Calculated properties

## In₃P₂As (space group P3m1), Vac_{As}⁰ center, simulation box of 24 atoms
HSE06 results
computed widest gap near the Fermi level: 0.458 eV
computed gap between filled and empty levels: 0.000 eV

## ordered Cd₀.₅Hg₀.₅Te (space group P4̄m2)
PBE results
volume: 37 Å³ per atom

## orthorhombic PtSi (space group Pnma), Au substituting for Pt, 1 in 16
LDA results
density of states within about 0.4 eV of the Fermi level: 0.255 states/eV per atom

## PtIrO₄ (space group P3̄m1), Vac_{O}⁰ center (next to 3 Pt), simulation box of 24 atoms
PBE+D3(BJ) results
density of states within about 0.4 eV of the Fermi level: 0.423 states/eV per atom

## GeSb₂Se₂Te₂, Vac_{Se}⁰ center (6-fold site) in a sheet, simulation box of 28 atoms
PBE results
remark: doubtful
ionization potential: 5.7 eV

## HfSSe, nanosheet
r2SCAN results
remark: doubtful
ionization potential: 6.0 eV

## La₂SbBi (space group R3̄m)
LDA results
density of states within about 0.4 eV of the Fermi level: 0.194 states/eV per atom

## Sr4CuCoN4 (space group C2/m)
r2SCAN results
volume: 18 Å³ per atom

## strontium dibromide (space group Pnma), Vac_{Br}⁰ center (3-fold site), 24-atom cell, Br-rich growth conditions
PBE results
defect formation energy: 4.1 eV

## B₂AsSb (space group P4̄m2)
PBE results
volume: 16 Å³ per atom

## Ni₂PtFe (110) (space group Pmmm), film thickness 6.3 Å
LDA results
density of states within about 0.2 eV of the Fermi level: 1.061 states/eV per atom
spin polarisation near the Fermi level: -71.52 %
largest spin moment on one atom: 3.035 μB

## Ge₅C (space group I4̄m2), Vac_{Ge}⁰ center (site 1 of 3), simulation box of 30 atoms
PBE results
density of states within about 0.4 eV of the Fermi level: 0.127 states/eV per atom

## FeAl₃Co₄ (space group Im3̄m), Pt_{Fe} center, 1 of 4 replaced
PBE results
density of states within about 0.4 eV of the Fermi level: 0.544 states/eV per atom
spin polarisation near the Fermi level: 17.08 %
net spin moment of the cell: 17.99 μB
largest spin moment on one atom: 2.687 μB

## HfWC, (11-20) film, about 8 Å thick, with Zr for the outermost Hf
PBE results
mean distance to the nearest neighbour: 2.116 Å
height between the outermost atoms: 6.464 Å
distance from a replaced site to the nearest atom of the rest of the film: 2.202 Å

## WTeSe (space group Pm)
PET-OMAD-S (machine-learned potential) results
remark: doubtful: it includes the strain energy of another functional's geometry
energy of formation: -0.3 eV per atom

## MoPt2-type Pt₂V (001) (space group Immm), film thickness 12.6 Å
rev-vdW-DF2 results
density of states within about 0.2 eV of the Fermi level: 1.149 states/eV per atom

## ordered W₀.₈Mo₀.₂ (010) (space group Fmmm), film thickness 4.5 Å
optB88-vdW results
remark: doubtful: it includes the strain energy of another functional's geometry
surface energy: 3.3 J/m²

## B2 CoAl (space group Pm-3m), (110) surface, 7.9 Å film
PBE results
remark: doubtful: it includes the strain energy of another functional's geometry
surface energy: 2.1 J/m²

## germanium, Vac_{Ge}⁰ center, simulation box of 32 atoms
PBEsol results
mean outward shift of the defect site's first shell of neighbours: -0.403 Å
largest shift of a host atom: 0.403 Å

## ZrHfSr₂S₅O (space group Cm)
PBE results
remark: doubtful: it includes the strain energy of another functional's geometry
energy of formation: -2.0 eV per atom

## PtBaSi (space group P2₁3)
PBEsol results
density of states within about 0.4 eV of the Fermi level: 0.268 states/eV per atom

## 3C-carborundum (space group F4̄3m), Vac_{Si}⁰ center, 32-atom cell, Si-rich growth conditions
r2SCAN results
defect formation energy: 8.0 eV

## AlZr₂N MAX phase
PBEsol results
density of states within about 0.4 eV of the Fermi level: 0.376 states/eV per atom

## CaCd2C3N6 (space group C2/m)
optB88-vdW results
remark: doubtful: it includes the strain energy of another functional's geometry
energy of mixing from CaCN2 and CdCN2 in the R-3m structure: -0.651 meV/atom

## ZrSSe (space group P3̄m1)
PBE0@PBE results
computed band gap: 2.1 eV
experiment: band gap = 1.46 eV (single crystal, n-type, approximate)

## TiW (space group Pm-3m), neutral Ti vacancy, 32-atom cell
r2SCAN results
mean outward shift of the defect site's first shell of neighbours: -0.299 Å
largest shift of a host atom: 0.299 Å

## ordered AlAs₀.₇₅P₀.₂₅ (space group P4̄3m)
GFN1-xTB (tight binding) results
longitudinal speed of sound in a polycrystal: 5.580 km/s
transverse speed of sound in a polycrystal: 2.948 km/s
elastic Debye temperature: 352.6 K

## GeSb2SeTe3 (space group R3m), neutral Li interstitial, 28-atom cell
rev-vdW-DF2 results
largest shift of a host atom: 0.153 Å

## ordered GaSe₀.₅S₀.₅ (space group P3m1), Ge_{Ga} center (site 4 of 4), 1 of 16 replaced
PBE+D3(BJ) results
remark: doubtful: the moment doesn't fit the electron count, so bands are partly filled on this k-mesh
net spin moment of the cell: 0.556 μB
largest spin moment on one atom: 0.076 μB

## niccolite (nickel monoarsenide)
LDA results
density of states within about 0.2 eV of the Fermi level: 0.600 states/eV per atom
mean Fermi velocity: 5.303 10⁵ m/s

## Al₂Ga₂SiO₈ (001) (space group C2/m), film thickness 22.3 Å
PBEsol results
ionization potential: 6.7 eV

## Fe3Co (space group Cmmm)
PET-OMat-S (machine-learned potential) results
volume: 11 Å³ per atom